First-principles data

| formula | case | functional | remark | ¹⁷O NMR quadrupolar coupling parameter C_Q [MHz] |
|---|---|---|---|---|
| amorphous-phase InGaZnO4 | O atom (bonded to 2 In and 1 Ga; 2.86 Å from the defect) at interstitial H (charge +1; as a hydroxyl; nearest metals Zn at 2.5 Å, Ga at 2.5 Å, In at 2.6 Å, In at 3.4 Å and In at 3.4 Å) | HSE06 on r2SCAN geometries | such values missed their lab check; a learned potential made the glass | 4.06 |